Calculated properties

Compound; Space group; Case; Theory; Remark; Result
amorphous In-Ga-Zn-O (In:Ga:Zn = 4:2:3); -; "Ga atom (bonded to 4 O; 3.28 Å from the defect) at an O vacancy holding two H (charge 0; as two H on metals; the missing O was bonded to 3 In; nearest metals In at 1.9 Å, In at 2.2 Å, In at 2.3 Å, Zn at 2.9 Å and Zn at 3.2 Å)"; DFT (r2SCAN); "not checked against measurements; a learned potential made the glass; with the core hole its sign may differ"; "initial-state Ga 1s core-level shift (CLS) from the mean Ga binding energy in the defect-free film 0.04 eV; initial-state chemical shift of the Ga 1s XPS binding energy from the same atom's defect-free value -0.08 eV"
amorphous In-Ga-Zn oxide (In:Ga:Zn = 4:1:1); -; "O atom (bonded to 4 In; 3.60 Å from the defect) at an O vacancy (charge 0; the missing O was bonded to 1 In and 2 Ga; nearest metals Ga at 1.4 Å, In at 1.9 Å, Ga at 2.0 Å, In at 3.5 Å and In at 3.6 Å)"; DFT (r2SCAN); "not checked against measurements; a learned potential made the glass; with the core hole its sign may differ"; "initial-state O 1s core-level shift (CLS) from the mean O binding energy in the defect-free film 0.00 eV; initial-state chemical shift of the O 1s XPS binding energy from the same atom's defect-free value -0.18 eV"
Heusler YPd₂Pb; Fm-3m, cubic; r2SCAN lattice parameters and atomic positions; LAK; the lattice has imaginary phonons at 295 K in one or more functionals; "G/A (ballistic) across (001) 0.557 ×10¹⁵ S/m²; G/A (ballistic) across (110) 0.552 ×10¹⁵ S/m²; G/A (ballistic) across (111) 0.565 ×10¹⁵ S/m²"
orthorhombic scandium platinum silicide (ScPtSi); Pnma, orthorhombic; geometry optimized at the r²SCAN level, axis convention b < a < c; r2SCAN + Boltzmann transport with a constant mean free path; not checked against measurements; "Δρ_⊥/ρ_0 (orbital, averaged over three axes, Bλ = 100 T·nm) 1.8 %; Δρ_⊥/ρ_0 (orbital, averaged over three axes, Bλ = 1000 T·nm) 39 %; three-axis-averaged longitudinal orbital magnetoresistance at Bλ = 100 T·nm 1.1 %; three-axis-averaged longitudinal orbital magnetoresistance at Bλ = 1000 T·nm 20 %"